Task: estimate the HLE16 result for CdMg₂Se₂Te (Cmc2₁, no. 36).
Answer: ε_∞ (isotropic average) 4.370 and static refractive index n(0) averaged over directions 2.090

Task: estimate the GW (G0W0 from r²SCAN) result for CdTlKSiS₄ (I222, no. 23).
Answer: calculated E_gap 4.26 eV